First-principles data

1. OH-terminated amorphous Al$_{2}$O$_{3}$ (7.2 OH nm⁻²), dicarbonyl(methylcyclopentadienyl)(nitrosyl)molybdenum adsorbed on a full inhibitor layer of acetic acid (bound by AcOH + OH* → C2H3O2* + H2O; 5.4 per nm²), less one molecule per cell,, cell footprint 1.11 nm²: transition-state theory on optB88-vdW//r²SCAN+rVV10 (remark: not checked against measurements; one patch of a glass that a learned potential made; the reference layer relaxed to a lower form; the slab has a lower form; with estimated vibrations) k$_{B}$ T² d ln k$_{des}$/dT for molecular desorption at 250 °C 1.03 eV, base-10 logarithm of the rate constant for desorption of the intact molecule in s⁻¹ at 150 °C 5.6, base-10 logarithm of the rate constant for desorption of the intact molecule in s⁻¹ at 250 °C 8.0, base-10 logarithm of the rate constant for desorption of the intact molecule in s⁻¹ at 350 °C 9.5
2. OH-terminated amorphous HfO$_{2}$ (6.7 OH nm⁻²), tetrakis(dimethylamido)hafnium adsorbed on a full inhibitor layer of (dimethylamino)trimethylsilane (bound by SiMe3(NMe2) + H* → SiC3H9* + C2H7N; 2.5 per nm²), less one molecule per cell,, cell footprint 1.19 nm²: transition-state theory on optB88-vdW//r²SCAN+rVV10 (remark: not checked against measurements; one patch of a glass that a learned potential made; with estimated vibrations) k$_{B}$ T² d ln k$_{des}$/dT for molecular desorption at 250 °C 1.21 eV, base-10 logarithm of the rate constant for desorption of the intact molecule in s⁻¹ at 150 °C 4.6, base-10 logarithm of the rate constant for desorption of the intact molecule in s⁻¹ at 250 °C 7.4, base-10 logarithm of the rate constant for desorption of the intact molecule in s⁻¹ at 350 °C 9.3